| Formula | Symmetry | Functional | Result |
|---|---|---|---|
| monoclinic SrGa2Br8 | C2/m, No. 12 | r2SCAN+rVV10 | theoretical Eg^dir 3.56 eV |
| cubic CsNa3Hg4F12 | Im-3, No. 204 | HSE | theoretical Eg^dir 2.96 eV; theoretical Eg (with SOC) 2.81 eV; theoretical spin-orbit-corrected direct band-gap energy 2.81 eV |
| monoclinic CsHICl | Pm, No. 6 | r2SCAN+rVV10 | theoretical Eg^dir 4.37 eV; theoretical Eg (with SOC) 4.12 eV |
| rhombohedral Ce6WO12 | R-3, No. 148 | HSE | theoretical Eg^dir 0.81 eV |